When a Ga atom (bonded to 4 O at 1.84 to 1.86 Å) in low-density amorphous structure of InGaZnO$_4$ at 5.24 grams per cubic centimetre (defect-free, quenched sample 6) is calculated with r2SCAN with semicore states (remark: such values missed their lab check; a learned potential made the glass), the nuclear quadrupole coupling constant C_Q of ⁷¹Ga is 11.4 MHz.
We ran r2SCAN+rVV10 on the etch step (*Si)3Si(OH) + HCl(g) → (*Si)3SiCl + H2O(g) (HCl replacing OH) on Si(111) surface with each topmost Si atom capped by a single OH (1.15 nm² cell) and found that its ZPE correction to the reaction energy (separated reactants → separated products) is 0.05 eV.
When a Mo atom (in C6H6Mo; bonded to 6 C, and to O and 3 Mo of the surface) of reacted Mo(C6H6)2 (split into C6H6Mo (on Mo and O) and C6H6 (with no bond to the surface)) on half-monolayer (2×1) phase of O in triply coordinated sites on Mo(110) (coverage 0.89 per nm²) is calculated with RPBE ΔSCF on r2SCAN+rVV10 geometries (remark: not checked against measurements; other products may be lower; less sure for a transition metal in a compound), the molybdenum 3d5/2 core-electron binding energy shift (ΔCEBE) from Mo bonded to 12 C in gaseous Mo(C$_6$H$_6$)$_2$, after addition of the work function of the surface without adsorbate is 0.02 eV.
When a 5-atom Al cluster on α-cristobalite SiO2(101) with 4.9 F per nm² (lowest form found, unreacted with the surface) is calculated with rev-vdW-DF2 (remark: the same calculation in r2SCAN+rVV10 missed its lab check; rests on an intact structure that is metastable against reacting with the surface; the flat form isn't level), the E$_b$/n relative to isolated adatoms (positive = attractive) is 1.52 eV, the adatom detachment energy (one atom, final state an isolated adatom) is 2.32 eV, the E$_f$/atom, referenced to the bulk metal is 1.58 eV, the binding energy per atom relative to free atoms (positive = bound) is 1.77 eV and the ΔE of fission into supported clusters of size 3 and 2 is 2.88 eV.
We ran optB86b-vdW on r2SCAN geometries on Al on Ru's site in Ru (P63/mmc) (remark: not checked against measurements) and found that its solution energy of Al relative to bulk Al is -0.64 eV.
We ran HSE06 on r2SCAN geometries on an O atom (bonded to 4 In; 3.78 Å from the defect) at an O vacancy (charge +2; the missing O was bonded to 2 In and 1 Ga; nearest metals In at 2.1 Å, Ga at 2.4 Å, In at 2.8 Å, In at 3.1 Å and In at 3.5 Å) in a-InGaO (In:Ga = 3:1) (remark: such values missed their lab check; a learned potential made the glass; includes a lasting rearrangement of the glass) and found that its ¹⁷O QCC (C_Q) is -3.22 MHz.
We ran transition-state theory on r2SCAN+rVV10 on WCl5 adsorbed on a full inhibitor layer of acetylacetone (enol) (bound by Hacac → C5H7O2* + ½ H2; 3.4 per nm²) on pristine TiN(100) (1.78 nm² cell, gas at 10 Pa) (remark: not checked against measurements; each molecule is taken to wait as the bound ion; the adsorbed precursor is ionized, so this holds only at about one per cell; with estimated vibrations) and found that its log10(equilibrium coverage) of the molecularly adsorbed species at 400 °C, as a fraction of sites and with reactions neglected is -0.7.
When P$_\text{O}$ in baddeleyite-type HfO$_2$ (on the O site with 3 Hf neighbours at a mean 2.08 Å, net spin 0 μB at charge +3 and 1 μB at charge +2, in a metastable form at charge +3) is calculated with DFT-r2SCAN (remark: it has rearranged away from the named sites; one charge is never the lowest (negative U)), the generalised configuration coordinate offset ΔQ between the +3 and +2 charge states is 5.39 amu^½ Å and the max. atomic displacement, +3/+2 is 0.63 Å.
We ran a collision-limit estimate on ωB97M(2)//PBE0-D3(BJ) on the gas-phase reaction Ge(acac)2 → Ge(acac) + acac (acac: acetylacetonato) (remark: not checked against measurements) and found that its log₁₀ of the upper-bound high-pressure-limit rate coefficient in s⁻¹ at 200 °C is -18.4, its log₁₀ of the upper-bound high-pressure-limit rate coefficient in s⁻¹ at 300 °C is -11.6 and its log₁₀ of the upper-bound high-pressure-limit rate coefficient in s⁻¹ at 400 °C is -6.8.
When Ta$_3$Be$_2$ (P4/mbm) is calculated with r2SCAN with spin–orbit coupling (remark: not checked against measurements), the ballistic-limit conductance per cross-sectional area, current crossing the (001) plane is 0.941 ×10¹⁵ S/m², the ballistic-limit conductance per cross-sectional area, current crossing the (100) plane is 0.675 ×10¹⁵ S/m², the ballistic-limit conductance per cross-sectional area, current crossing the (110) plane is 0.640 ×10¹⁵ S/m², the ballistic-limit conductance per cross-sectional area, current crossing the (101) plane is 0.911 ×10¹⁵ S/m², the ballistic-limit conductance per cross-sectional area, current crossing the (111) plane is 0.872 ×10¹⁵ S/m² and the orientation-averaged ballistic conductance per unit area is 0.775 ×10¹⁵ S/m².
When the gas-phase dissociation SeO(OH)⁻ → Se(OH) + O⁻ is calculated with ωB97M-V//ωB97X-D3(BJ) (remark: not checked against measurements), the dissociation energy D_0 is 3.99 eV.
When gaseous HfCp(NH2)3 (name: triamido(cyclopentadienyl)hafnium) is calculated with ωB97X-D3(BJ), the minimum Hf–C distance between central atom and ligand is 2.492 Å, the center-to-ligand d$_{max}$(Hf–C) is 2.560 Å, the distance from the hafnium centre to a ligand nitrogen atom is 2.055 Å, the minimum cyclopentadienyl–hafnium–nitrogen angle is 110 deg, the greatest angle between the Hf–Cp and Hf–N vectors is 126 deg and the min ∠N-Hf-N is 99 deg.
When polar orthorhombic Hf$_{0.5}$Zr$_{0.5}$O$_2$ with Sn substituting for 6.25% of the cations (stress-free, one quasi-random Hf15Zr15Sn2O64 cell) is calculated with DFT-PBEsol (remark: not checked against measurements), the theoretical E$_{gap}$ (counting any defect levels) is 3.64 eV.